Computed values

When Y substituting for Mg in MgAl2O4 spinel (Fd-3m) (1 in 8) is calculated with DFT-PBEsol, the substitution energy E_sub is 2.35 eV.
We ran DFT-PBEsol on Si substituting for C in Sr2IrAuC (P4/mmm) (1 in 6) and found that its substitution energy E_sub is 1.21 eV.
We ran r2SCAN+D3(BJ)-ATM on a sulfur substitutional on oxygen (S_{O}) (site 2 of 6) in monoclinic Ca₄LaB₃O₁₀ (Cm) (1 in 20) and found that its substitution energy E_sub is 3.80 eV.
When a chromium substitutional on indium (Cr_{In}) in rhombohedral indium gallium zinc oxide (R3m) (1 in 4) is calculated with DFT (r2SCAN), the substitution energy E_sub is -1.07 eV.
When a germanium substitutional on silicon (Ge_{Si}) (4-fold site) in rhombohedral IrNiSi₄ (R3̄m) (1 in 16) is calculated with PET-OMat-S (machine-learned potential), the substitution energy E_sub is 0.53 eV.
When a zirconium substitutional on niobium (Zr_{Nb}) in orthorhombic TaNbMoP₃ (Amm2) (1 in 5) is calculated with DFT (r2SCAN), the substitution energy E_sub is -0.38 eV.
We ran hybrid DFT (HSE06) on Rh substituting for Pt in Pt2CuAl (P4/mmm) (1 in 16) and found that its substitution energy E_sub is 0.39 eV.
We ran DFT (LDA) on a vanadium substitutional on molybdenum in orthorhombic MoNiP (Pnma) (1 in 8) (remark: doubtful: it includes the strain energy of another functional's geometry) and found that its substitution energy E_sub is -0.71 eV.
When an antimony substitutional on tin (Sb_{Sn}) in orthorhombic Ag₂FeSnSe₄ (Pmn2₁) (1 in 4) is calculated with MACE-MPA-0 (machine-learned potential), the substitution energy E_sub is 0.73 eV.
We ran DFT-PBEsol on Zr substituting for W in WO3 (P-421m) (1 in 8) and found that its substitution energy E_sub is 0.87 eV.
When an aluminum substitutional on silicon (Al_{Si}) in monoclinic BaCuSi₂P₃ (P2₁/m) (1 in 8) is calculated with PET-OMAD-S (machine-learned potential), the substitution energy E_sub is -0.02 eV.
When a selenium substitutional on iodine (Se_{I}) in hexagonal NaICl₂ (P6₃/mmc) (1 in 8) is calculated with DFT (LDA) (remark: doubtful: it includes the strain energy of another functional's geometry), the substitution energy E_sub is 1.64 eV.